[DFT (r2SCAN)] Mg6InGa2 (space group Immm): In-5s N(E_F) per eV per In atom = 0.079, In-5p N(E_F) per eV per In atom = 0.43, Ga-4s N(E_F) per eV per Ga atom = 0.064, Ga-4p N(E_F) per eV per Ga atom = 0.55
[r²SCAN+rVV10] monoclinic EuLaBr4 (space group C2/c): La-5d N(E_F) per eV per La atom = 0.41, La-4f N(E_F) per eV per La atom = 0.25, Eu-5d N(E_F) per eV per Eu atom = 0.045, Eu-4f N(E_F) per eV per Eu atom = 0.002, Br-4p N(E_F) per eV per Br atom = 0.005
[DFT (r2SCAN)] orthorhombic PtIr5 (space group Cmmm): Ir-5d N(E_F) per eV per Ir atom = 1.05, Pt-5d N(E_F) per eV per Pt atom = 0.64
[DFT (r2SCAN)] orthorhombic Pt6Co5W (space group Cmmm): W-5d N(E_F) per eV per W atom = 0.42, Co-3d N(E_F) per eV per Co atom = 0.70, Pt-5d N(E_F) per eV per Pt atom = 0.28
[DFT (r2SCAN)] hexagonal Al3Mg4 (space group P6_3/m): Al-3p N(E_F) per eV per Al atom = 0.48
[DFT (r2SCAN)] trigonal Pt2PaLaGe2 (space group P-3m1): Ge-4p N(E_F) per eV per Ge atom = 0.13
[DFT (r2SCAN)] tetragonal GaPt2LaGe (space group P4/nmm): Ge-4p N(E_F) per eV per Ge atom = 0.47
[DFT (r2SCAN)] trigonal Zr3HfC2S2 (space group P3m1): Hf-5d N(E_F) per eV per Hf atom = 0.23, Zr-4d N(E_F) per eV per Zr atom = 0.31, C-2p N(E_F) per eV per C atom = 0.030, S-3p N(E_F) per eV per S atom = 0.030
[r²SCAN+rVV10] monoclinic As2TeSe6 (space group C2/m): As-4s N(E_F) per eV per As atom = 0.23, As-4p N(E_F) per eV per As atom = 0.037, Te-5s N(E_F) per eV per Te atom = 0.12, Te-5p N(E_F) per eV per Te atom = 0.059, Se-4p N(E_F) per eV per Se atom = 0.51
[DFT (r2SCAN)] tetragonal NiFeP (space group I-4m2): Fe-3d N(E_F) per eV per Fe atom = 0.71, Ni-3d N(E_F) per eV per Ni atom = 0.39, P-3p N(E_F) per eV per P atom = 0.16
[r²SCAN+rVV10] orthorhombic Zr2TeSe2 (space group Immm): Zr-4d N(E_F) per eV per Zr atom = 0.94, Te-5s N(E_F) per eV per Te atom = 0.004, Te-5p N(E_F) per eV per Te atom = 0.29, Se-4p N(E_F) per eV per Se atom = 0.12
[DFT (r2SCAN)] rhombohedral PtK6F12 (space group R-3): Pt-5d N(E_F) per eV per Pt atom = 0.013, F-2p N(E_F) per eV per F atom = 1.04
[DFT (r2SCAN)] tetragonal Rh4CaP2 (space group P4_2/mnm): Ca-3d N(E_F) per eV per Ca atom = 0.18, Rh-4d N(E_F) per eV per Rh atom = 0.54, P-3p N(E_F) per eV per P atom = 0.21
[DFT (r2SCAN)] rhombohedral Cu2Pd2Sb (space group R-3m): Pd-4d N(E_F) per eV per Pd atom = 0.26, Cu-3d N(E_F) per eV per Cu atom = 0.11, Sb-5s N(E_F) per eV per Sb atom = 0.055, Sb-5p N(E_F) per eV per Sb atom = 0.52
[r²SCAN+rVV10] orthorhombic Bi5Au3Ba2 (space group Ibam): Ba-5d N(E_F) per eV per Ba atom = 0.36, Au-5d N(E_F) per eV per Au atom = 0.12, Bi-6s N(E_F) per eV per Bi atom = 0.037, Bi-6p N(E_F) per eV per Bi atom = 0.60
[DFT (r2SCAN)] Ti2Nb3Zn3 (space group Pmmm): Ti-3d N(E_F) per eV per Ti atom = 0.99, Nb-4d N(E_F) per eV per Nb atom = 0.78, Zn-3d N(E_F) per eV per Zn atom = 0.015
[DFT (r2SCAN)] monoclinic Nb2ScMgN4 (space group P2/m): Sc-3d N(E_F) per eV per Sc atom = 0.22, Nb-4d N(E_F) per eV per Nb atom = 1.06, N-2p N(E_F) per eV per N atom = 0.16
[DFT (r2SCAN)] tetragonal Pt2YSi2 (space group I4/mmm): Y-4d N(E_F) per eV per Y atom = 0.66, Pt-5d N(E_F) per eV per Pt atom = 0.50, Si-3p N(E_F) per eV per Si atom = 0.34
[DFT (r2SCAN)] BiSc4N3 (space group P63/mmc): Bi-6s N(E_F) per eV per Bi atom = 0.017, Bi-6p N(E_F) per eV per Bi atom = 0.31, Sc-3d N(E_F) per eV per Sc atom = 0.50, N-2p N(E_F) per eV per N atom = 0.039
[DFT (r2SCAN)] tetragonal AlY2Ca (space group P4/mmm): Ca-3d N(E_F) per eV per Ca atom = 0.52, Y-4d N(E_F) per eV per Y atom = 0.83, Al-3p N(E_F) per eV per Al atom = 0.21
[DFT (r2SCAN)] C14 Os2Tm: Tm-5d N(E_F) per eV per Tm atom = 0.41, Os-5d N(E_F) per eV per Os atom = 1.17
[DFT (r2SCAN)] Hf6MnRu5 (space group Immm): Hf-5d N(E_F) per eV per Hf atom = 0.15, Mn-3d N(E_F) per eV per Mn atom = 0.25, Ru-4d N(E_F) per eV per Ru atom = 0.12
[DFT (r2SCAN)] tetragonal AuPd3Am2Si4 (space group P-4m2): Am-6d N(E_F) per eV per Am atom = 0.54, Am-5f N(E_F) per eV per Am atom = 1.05, Pd-4d N(E_F) per eV per Pd atom = 0.32, Au-5d N(E_F) per eV per Au atom = 0.13, Si-3p N(E_F) per eV per Si atom = 0.36
[DFT (r2SCAN)] AgZnAl2 (space group R3m): Ag-4d N(E_F) per eV per Ag atom = 0.023, Zn-3d N(E_F) per eV per Zn atom = 0.006, Al-3p N(E_F) per eV per Al atom = 0.16
[DFT (r2SCAN)] monoclinic Zn8Au3Y3 (space group C2/m): Y-4d N(E_F) per eV per Y atom = 1.06, Au-5d N(E_F) per eV per Au atom = 0.069, Zn-3d N(E_F) per eV per Zn atom = 0.009
[DFT (r2SCAN)] orthorhombic Zn3RhBa (space group Imma): Ba-5d N(E_F) per eV per Ba atom = 0.89, Rh-4d N(E_F) per eV per Rh atom = 0.25, Zn-3d N(E_F) per eV per Zn atom = 0.009
[DFT (r2SCAN)] tetragonal In4Au3AgSr2 (space group P-4m2): Sr-4d N(E_F) per eV per Sr atom = 0.52, Ag-4d N(E_F) per eV per Ag atom = 0.060, Au-5d N(E_F) per eV per Au atom = 0.089, In-5s N(E_F) per eV per In atom = 0.054, In-5p N(E_F) per eV per In atom = 0.60
[DFT (r2SCAN)] hexagonal Nb4SiC2S (space group P-6m2): Nb-4d N(E_F) per eV per Nb atom = 0.66, Si-3p N(E_F) per eV per Si atom = 0.22, C-2p N(E_F) per eV per C atom = 0.098, S-3p N(E_F) per eV per S atom = 0.13
[DFT (r2SCAN)] Lu3Ru2Hg (space group P4/mmm): Lu-5d N(E_F) per eV per Lu atom = 0.49, Lu-4f N(E_F) per eV per Lu atom = 0.004, Ru-4d N(E_F) per eV per Ru atom = 0.43, Hg-5d N(E_F) per eV per Hg atom = 0.030
[DFT (r2SCAN)] hexagonal Ir3NbCa2 (space group P6_3/mmc): Ca-3d N(E_F) per eV per Ca atom = 0.19, Nb-4d N(E_F) per eV per Nb atom = 0.91, Ir-5d N(E_F) per eV per Ir atom = 0.44
[DFT (r2SCAN)] orthorhombic Cu2LaSb2 (space group Cmcm): La-5d N(E_F) per eV per La atom = 0.36, La-4f N(E_F) per eV per La atom = 0.057, Cu-3d N(E_F) per eV per Cu atom = 0.063, Sb-5s N(E_F) per eV per Sb atom = 0.024, Sb-5p N(E_F) per eV per Sb atom = 0.21
[DFT (r2SCAN)] tetragonal Pt2MgY2 (space group P4/mbm): Y-4d N(E_F) per eV per Y atom = 0.93, Pt-5d N(E_F) per eV per Pt atom = 0.15